First-principles data

Calculations on Mn_{Si} in orthorhombic IrSi (space group #62) with PBEsol on r2SCAN geometries (remark: not checked against measurements) yield a defect formation energy of dissolved Mn, chemical potentials fixed by bulk Mn and bulk Si of 2.57 eV.

Calculations on Mn_{B} in c-BN (charge +1, spin 1/2, about D2d symmetry, nucleus: B with 4 N at 1.56 to 1.57 Å, 3.62 Å from the atom with the most spin, mean of 2 alike) with HSE06 yield a ¹¹B quadrupolar coupling constant CQ of -0.13 MHz and a site spin magnetisation (Voronoi-cell integration) of 0.000 electrons.

With HSE06, we obtain for In on Hf's site next to Sn on Hf's site in monoclinic HfO2 (space group P21/c) (charge 0, spin 1/2, about C1 symmetry, nucleus: O with 3 Hf at 2.04 to 2.19 Å, 2.68 Å from the atom with the most spin) (remark: a lower, rearranged state exists) a smallest-magnitude principal value of the ¹⁷O hyperfine tensor of -1.11 MHz, an oxygen-17 hyperfine interaction tensor eigenvalue with the middle absolute value of -1.58 MHz, a ¹⁷O principal hyperfine coupling constant (largest in magnitude) of -33.3 MHz and a core-polarization contribution to the ¹⁷O isotropic hyperfine coupling constant of 8.91 MHz.

Calculations on Feᵢ in zinc-blende GaAs (charge +2, spin 2, about C3v symmetry, nucleus: As with 4 Ga at 2.43 to 2.46 Å, 4.7 Å from the atom with the most spin, mean of 3 alike) with HSE06 (remark: the isotropic part lacks core polarization; in a test radical the isotropic part was over 25% off the all-electron value) yield an arsenic-75 hyperfine tensor eigenvalue with the smallest absolute value of 1.89 MHz, a ⁷⁵As hyperfine principal component A2 (ordered by magnitude) of 2.42 MHz and a principal HFCC A(⁷⁵As), greatest in magnitude of 3.69 MHz.

Calculations on a bilayer of GaSe-type GaInSe2 (Se-Ga-In-Se from the bottom) on ZrSe2 in AbC BccB stacking (sites lettered from the bottom, anions in capitals, strained to a common lattice) with HSE06 on r2SCAN+rVV10 geometries (remark: not checked against measurements) yield a highest valence-band energy minus the top-side vacuum energy, at 0.18 of the way from the Γ point to the K point of -6.497 eV, a share of the VBM partial charge density in layer 1 from the bottom of 18 %, a share of the VBM partial charge density in layer 2 from the bottom of 82 %, a CBM energy at the M point referenced to the top-surface vacuum level of -5.259 eV, a projected weight of the lowest-energy conduction band state on layer 1 from the bottom of 99 % and a projected weight of the lowest-energy conduction band state on layer 2 from the bottom of 1 %.

With r2SCAN+rVV10, we obtain for an O atom (in a molecule with no bond to the surface; bonded to C; accepting an H bond from N) of intact adsorbed EtCOOH on β-Si₃N₄(0001) surface with 6.0 NH₂ and 6.0 NH groups per nm² (coverage 0.67 per nm²) an O–C bond length of 1.22 Å, a d(H···A) of the H-bond accepted from N of 2.18 Å and a height above the topmost non-hydrogen atom of the adsorbate-free surface of 2.3 Å.

Calculations on the reaction RuCp2* → Ru(cyclo[CCHCHCHCH])(Cp)* + H* on Al/Ru-terminated RuAl(110) with rev-vdW-DF2 (remark: this method puts whole depositions too far uphill; an adsorbate's ring lies on the surface, and has nearly left its metal) yield a ΔE of reaction with adsorbates at infinite separation of -2.00 eV.

Calculations on gaseous Co(CO)2(NO)(PMe3) (name: dicarbonyl(nitrosyl)(trimethylphosphine)cobalt) with G0W0@ωB97X-D3(BJ)//ωB97X-D3(BJ) (remark: not checked against measurements; spin-contaminated) yield a binding energy of occupied level 25, counted from the highest, with levels of like energy grouped of 15.9 eV, a binding energy of occupied level 26, counted from the highest, with levels of like energy grouped of 16.2 eV, a binding energy of occupied level 27, counted from the highest, with levels of like energy grouped of 16.6 eV, a binding energy of occupied level 28, counted from the highest, with levels of like energy grouped of 18.3 eV, a binding energy of occupied level 29, counted from the highest, with levels of like energy grouped of 18.6 eV and a binding energy of occupied level 30, counted from the highest, with levels of like energy grouped of 18.8 eV.